DFT results

formula  case  functional  remark  transition level above valence band of monoclinic HfO2 (-2/-3) [eV]
O vacancy with 2 La in place of 2 Hf beside it near the interface of monoclinic HfO2(001) on amorphous SiO2  0.7 Å into the monoclinic HfO2 from interface 1  HISS  one site in one model; one charge is only metastable; the same calculation in HSE06 missed its lab check  6.64